Cu3Mn2 (space group I4/mmm, tetragonal), +0.5% uniaxial strain parallel to [100]
functional: PBEsol
volume per atom: 12.3 Å³ per atom

Ge5N8Si (space group Pm, monoclinic), +1.5% biaxial strain parallel to (010)
functional: r2SCAN
longest Si–neighbour distance in the first coordination sphere: 1.784 angstrom
out-of-plane strain normal to (010): -0.621 %

AuLiSnZn (space group F-43m, cubic)
functional: PBEsol
near-Fermi-level density of states (DOS, window half-width ≈ 0.2 eV): 0.239 states/eV per atom
⟨vF⟩: 10.55 10⁵ m/s
C11: 76.55 GPa
C12: 79.04 GPa
C44: 25.37 GPa

Ba3O9Ti2Zr (space group Pmm2, orthorhombic), -1% uniaxial strain parallel to [001]
functional: r2SCAN
lattice constant a: 4.085 angstrom
cell length b: 12.13 angstrom
unit-cell parameter c: 4.117 angstrom
ρ_calc: 6.047 g/cc
average nearest-neighbor distance: 2.126 angstrom
minimum first-shell coordination distance d_min of O: 1.837 angstrom

CdMgS4Sn2 (space group Amm2, orthorhombic)
functional: PBE
remark: doubtful
hole effective mass (harmonic mean over directions): 1.450 m_0

B3V3N8 (space group P-6)
functional: PET-MAD-S 1.6 (machine-learned potential)
volume per atom: 9.6 Å³ per atom

In2Ga2PSb3 (space group R3m)
functional: r2SCAN
E_f: -0.19 eV atom⁻¹

CaFe4Ta (space group F-43m, cubic)
functional: MACE-MPA-0 (machine-learned potential)
volume per atom: 14.6 Å³ per atom

C2GeSi (space group P3m1, trigonal)
functional: PET-MAD-S 1.6 (machine-learned potential)
volume per atom: 11.1 Å³ per atom

Hg2Pb3Te6Zn (space group P3m1, trigonal)
functional: PBEsol
remark: doubtful
average electron effective mass: 0.14 m_0

MoTa2 (space group Fmmm, orthorhombic)
functional: PBEsol
remark: without LO-TO splitting
highest optical phonon frequency at Γ: 202 cm⁻¹

Co12Nb3Ta (space group Pmm2, orthorhombic), -3.6% uniaxial strain parallel to [010]
functional: PBE
near-Fermi-level density of states (DOS, window half-width ≈ 0.4 eV): 1.048 states/eV per atom

Na3TaNb2O9 (space group Cmmm)
functional: PBEsol
remark: doubtful
hole effective mass (harmonic mean over directions): 1.600 m_0

BiFePbSr (space group I4/mmm, tetragonal)
functional: MACE-MPA-0 (machine-learned potential)
volume per atom: 28.3 Å³ per atom

SiGe (space group Imm2), -1% biaxial strain in the (001) plane
functional: Tersoff (force field)
volume per atom: 22.4 Å³ per atom

Al2NiRu (space group P4/mmm, tetragonal), +2% biaxial strain parallel to (110)
functional: PBEsol
volume per atom: 12.9 Å³ per atom

Mn3AuZn2 (space group Cmmm)
functional: PBE
net magnetic moment μ: 1.65 μB/atom

Ag5Cl2PS4 (space group Amm2, orthorhombic), -0.8% biaxial strain parallel to (010)
functional: PBE
average electron effective mass: 0.23 m_0

C2PbSi (space group P3m1, trigonal)
functional: PBE
lattice constant a: 3.407 angstrom
unit-cell parameter c: 5.710 angstrom
ρ_calc: 7.504 g/cc
average nearest-neighbor distance: 1.987 angstrom
minimum first-shell coordination distance d_min of Pb: 2.195 angstrom
longest Pb–neighbour distance in the first coordination sphere: 2.327 angstrom

titanium(IV) selenide (space group Pa-3, cubic), under 2 GPa
functional: GFN1-xTB (tight binding)
near-Fermi-level density of states (DOS, window half-width ≈ 0.4 eV): 1.971 states/eV per atom
enthalpy difference with respect to the octahedral 1T structure: -98.95 meV per atom

CuInO6Sn2 (space group Amm2, orthorhombic)
functional: PBEsol
volume per atom: 13.5 Å³ per atom

Cd3Nb (space group Pm-3m, cubic)
functional: PBEsol
C44: 73.41 GPa
Hill-averaged Poisson ratio: 0.289
polycrystalline longitudinal sound velocity: 4.481 km s⁻¹
transverse wave speed cT in a polycrystalline solid: 2.441 km s⁻¹
ΘD (elastic): 304.6 K

ZnSc2O4 (space group Fd-3m), +1% biaxial strain in the (001) plane
functional: PBEsol
ρ_calc: 4.391 g/cc
average nearest-neighbor distance: 2.045 angstrom
minimum first-shell coordination distance d_min of Sc: 2.096 angstrom
longest Sc–neighbour distance in the first coordination sphere: 2.110 angstrom
out-of-plane strain normal to (001): -1.011 %

Cl2CuLi (space group P4/mmm, tetragonal)
functional: PBEsol
E_f: -0.78 eV atom⁻¹